DFT results

Crystal, System, Functional, Remark, Result
a-SiO2 with an OH site density of 4.1 sites/nm², "reaction O-H* + MoCl5 → O-MoCl4* + HCl at a full inhibitor layer of (3-aminopropyl)triethoxysilane (bound by APTES + H* → SiC7H18NO2* + C2H6O; 1.4 per nm²), supercell area of 1.45 nm²", HSE06-D3(BJ)//r²SCAN+rVV10, not checked against measurements; one patch of a glass that a learned potential made; the separated products may be too high; the slab has a lower form, overall energy change of reaction from isolated reactants to isolated products 0.01 eV
conversion of adsorbed RuOF4 and adsorbed boron into adsorbed RuOF3 and adsorbed BF on Ru(0001), -, RPBE//rev-vdW-DF2, this method puts whole depositions too far uphill, energy of reaction with all species adsorbed separately -2.07 eV
"clean Si(001)-2×1, strained by +3.0% in its plane", "reaction 2 As (top layer) → As2(g) + a dimer vacancy (desorption of a group V dimer) at the two atoms of one dimer (bare As and bare As), 2.51 nm² cell", HSE06-D3(BJ)//r²SCAN+rVV10, not checked against measurements, reaction energy ΔE_r to the isolated products 5.66 eV
Si3H8* → SiH3SiHSiH3* + H* on Co/Si-terminated CoSi(100), -, RPBE//rev-vdW-DF2, not checked against measurements; an adsorbate has partly split, energy of reaction with all species adsorbed separately -0.38 eV
a-Al2O3 with an OH site density of 7.2 sites/nm², "reaction [C6H5O]* + MoCl5 → Cl* + [C6H5O]MoCl4 at a full inhibitor layer of phenol (bound by phenol + OH* → C6H5O* + H2O; 3.6 per nm²), less one molecule per cell,, supercell area of 1.11 nm²", r²SCAN+rVV10, not checked against measurements; one patch of a glass that a learned potential made; the separated products may be too high; the slab has a lower form, overall energy change of reaction from isolated reactants to isolated products 0.17 eV
reaction Co(CO)* → Co* + CO* on Si-terminated CoSi2(111) precovered with 8.1 O per nm², A = 1.12 nm², RPBE//rev-vdW-DF2, this method puts whole depositions too far uphill; the surface itself rearranges; the layer rearranges into a lower form than its reference; an adsorbed state may be short-lived; the layer has a lower arrangement that the search missed; the search may have missed a lower arrangement of the layer; may include a further rebuilding of the surface, energy of reaction with all species adsorbed separately -0.32 eV
"CH3N(CH2)CH2CH2N(CH3)CH3 loss from surface-bound Ni(CH3N(CH2)CH2CH2N(CH3)CH3), with both fragments remaining adsorbed, on Ni/Si-terminated NiSi(111)", -, RPBE//rev-vdW-DF2, this method puts whole depositions too far uphill, energy of reaction with all species adsorbed separately 0.69 eV
a-MgSiO3, "reaction Mg-O + H2O → Mg-OH + H-O of one molecule with one Mg-O bond, at a representative 2.35 Å Mg–O bond, with the attacked Mg coordinated by 6 O, and the leaving O by 1 Si and 3 Mg at 79°, 113° and 126° to that bond", r²SCAN on r²SCAN+rVV10 geometries, the same calculation in r2SCAN+rVV10 missed its lab check on reaction energies; a learned potential made the glass; other bonds change too; the search is unsure in glasses with a metal; the molecule falls apart with no barrier, overall reaction energy from the free gas molecule and guest-free glass to the product (negative if downhill) 0.47 eV
a-HfO2 with an OH site density of 6.7 sites/nm², "reaction [C2H3O2]* + Ru(tmm)(CO)3 → [C2H3O2]Ru(tmm)(CO)2* + CO (Ru(tmm)(CO)3 = tricarbonyl(trimethylenemethane)ruthenium) at a full inhibitor layer of acetic acid (bound by AcOH + OH* → C2H3O2* + H2O; 6.7 per nm²), less one molecule per cell,, supercell area of 1.19 nm²", r²SCAN+rVV10, not checked against measurements; one patch of a glass that a learned potential made, ΔE_r for forming the adsorbed products from the non-interacting reactants 0.58 eV; overall energy change of reaction from isolated reactants to isolated products 0.77 eV
the reaction Ru(Me-amd)2(CO)2* → Ru(Me-amd)(CO)2* + Me-amd* on Al-terminated RuAl(100), "Me-amd: N,N'-dimethylacetamidinate", RPBE//rev-vdW-DF2, this method puts whole depositions too far uphill, energy of reaction with all species adsorbed separately -3.47 eV
"CH3O(ads) → CH3(ads) + O(ads) on Si-terminated RhSi(011) (MnP type, axes b < a < c)", -, optB88-vdW//rev-vdW-DF2, not checked against measurements, energy of reaction with all species adsorbed separately 0.10 eV
"Cl-transfer step from adsorbed BCl2 to the Co(0001) surface, BCl2* → BCl* + Cl*", -, rev-vdW-DF2, not checked against measurements, energy of reaction with all species adsorbed separately -0.94 eV
amorphous InGaZnO4 with 6.9 OH per nm², "reaction O-H* + O-SiMe2(NMe2)* → (O)2SiMe2* + HNMe2 (later ligand exchange; following O-H* + SiMe2(NMe2)2 → O-SiMe2(NMe2)* + HNMe2; the grafted Si is bonded to one O of the surface), 1.16 nm² cell", ωB97M-V//r²SCAN+rVV10, not checked against measurements; one patch of a glass that a learned potential made, reaction energy to separated products at the most favorable site found 0.20 eV
"H-transfer step from adsorbed HN(CH3)2 to the Cu(111) surface, HN(CH3)2* → CH3NHCH2* + H*", -, rev-vdW-DF2, not checked against measurements, energy of reaction with all species adsorbed separately 0.84 eV
the reaction SiH2CH3* → SiHCH3* + H* on Si-terminated tetragonal MoSi2(112), -, rev-vdW-DF2, not checked against measurements, energy of reaction with all species adsorbed separately -0.33 eV
OH-terminated a-MoO3 (4.1 OH/nm²) as a model for molybdenum native oxide, "reaction O-[C3H9Si]* + MoO2Cl2 → O-MoOCl2(O[C3H9Si])* at a full inhibitor layer of (dimethylamino)trimethylsilane (bound by SiMe3(NMe2) + H* → SiC3H9* + C2H7N; 2.7 per nm²), supercell area of 1.46 nm²", rev-vdW-DF2//r²SCAN+rVV10, not checked against measurements; one patch of a glass that a learned potential made, ΔE_r for forming the adsorbed products from the non-interacting reactants -0.10 eV
non-crystalline SiCN hydrogenated to 39 at.% H (cell formula Si36N22C28H54), "reaction Si-C + H2S → Si-SH + H-C of one molecule with one Si-C bond, at one 1.89 Å bond picked for a low transition state and for a low product, with the attacked Si bonded to 1 H, 1 N and 2 C, and the leaving C to 1 H and 3 Si at angles of 90°, 110° and 146° to the bond", r²SCAN+rVV10, this method missed its lab check on reaction energies; the glass is a bond-switching model, overall reaction energy from the free gas molecule and guest-free glass to the product (negative if downhill) -1.71 eV
reaction Ti(CH3CH(CH3)OH)(CH3CH(CH3)O)3(NH)* → Ti(CH3CH(CH3)O)3(NH)* + CH3CH(CH3)OH* on N/Ti-terminated TiN(100), -, r²SCAN+rVV10//rev-vdW-DF2, this method puts whole depositions too far uphill, energy of reaction with all species adsorbed separately -0.13 eV
bond scission in adsorbed C2H6 to give 2 CH3* on Mo(110), -, r²SCAN+rVV10//rev-vdW-DF2, not checked against measurements, energy of reaction with all species adsorbed separately -1.09 eV
the reaction SiCl3N(CH3)2* → SiCl2N(CH3)2* + Cl* on Ni-terminated δ-Ni2Si(100) (axes b < a < c), -, optB88-vdW//rev-vdW-DF2, not checked against measurements, energy of reaction with all species adsorbed separately -0.94 eV
reaction Hf(N(CH3)2)(NH3)* → Hf(N(CH3)2)(NH2)* + H* on Hf/N-terminated HfN(100), -, rev-vdW-DF2, this method puts whole depositions too far uphill; the program warned about an electronic state, energy of reaction with all species adsorbed separately -1.74 eV
the reaction H2O* + Cl* → HCl* + OH* on Si-terminated NiSi2(111), -, RPBE//rev-vdW-DF2, not checked against measurements, energy of reaction with all species adsorbed separately 0.11 eV
the reaction CHC(CF3)O* + O* → CC(CF3)O* + OH* on Rh(211), -, rev-vdW-DF2, not checked against measurements, energy of reaction with all species adsorbed separately -0.74 eV
hydroxylated (0001) surface of hexagonal La2O3 with 10.0 OH groups per nm², "reaction OH* + aniline → NHPh* + H2O, supercell area of 1.20 nm²", rev-vdW-DF2//r²SCAN+rVV10, "not checked against measurements; the slab has a lower form; the surface has many forms, and lower ones may exist", ΔE_r for forming the adsorbed products from the non-interacting reactants -0.57 eV; overall energy change of reaction from isolated reactants to isolated products 0.70 eV; product desorption energy 1.27 eV
a-TiO2 with an OH site density of 4.1 sites/nm², "reaction O-H* + MoO2Cl2 → O-MoO2Cl* + HCl at a full inhibitor layer of 3-hexyne (bound by hexyne + H* → C6H11*; 2.7 per nm²), supercell area of 1.46 nm²", rev-vdW-DF2//r²SCAN+rVV10, not checked against measurements; one patch of a glass that a learned potential made; the separated products may be too high, overall energy change of reaction from isolated reactants to isolated products 0.10 eV
the reaction COH* → CO* + H* on Al/Ni-terminated NiAl(110), -, rev-vdW-DF2, not checked against measurements, energy of reaction with all species adsorbed separately -1.04 eV
formation of MoF* and F* from MoF2* on the Mo/N-terminated β-Mo2N(001) slab, -, r²SCAN+rVV10//rev-vdW-DF2, this method puts whole depositions too far uphill, energy of reaction with all species adsorbed separately 0.34 eV
reaction N(CH3)2* + N2H4* → HN(CH3)2* + NH2NH* on N-terminated ε-TaN(10-11), -, rev-vdW-DF2, not checked against measurements, energy of reaction with all species adsorbed separately -0.60 eV
conversion of adsorbed CH2CCCHCHC and adsorbed oxygen into adsorbed CHCCCHCHC and adsorbed OH on Ir(211), -, optB88-vdW//rev-vdW-DF2, not checked against measurements, energy of reaction with all species adsorbed separately -0.08 eV
surface reaction CCCCC_ads → CCC_ads + C2_ads at the Al/Sc-terminated (111) surface of Al3Sc, -, RPBE//rev-vdW-DF2, not checked against measurements; the surface itself rearranges, energy of reaction with all species adsorbed separately 0.04 eV
OH- and H-passivated Si(100)-(2×1) with one of each on every dimer and the OH groups lined up on a single side of the row, "reaction Si-H* + aniline → Si-NHPh* + H2, supercell area of 1.18 nm²", HSE06-D3(BJ)//r²SCAN+rVV10, not checked against measurements, "ΔE_r for forming the adsorbed products from the non-interacting reactants -0.45 eV; overall energy change of reaction from isolated reactants to isolated products -0.35 eV; energy of the separated products relative to the separated reactants, with surface annealing -0.52 eV; product desorption energy 0.11 eV"
clean Si(001)-2×1, "reaction GeH4(g) → GeH3* + H* (dissociative adsorption) at neighbouring atoms of two dimers in one row (bare Ge and bare Ge), 2.36 nm² cell", rev-vdW-DF2//r²SCAN+rVV10, "not checked against measurements; a state with two lone dangling bonds may have a lower, spin-polarized form", reaction energy from separated reactants to product -1.17 eV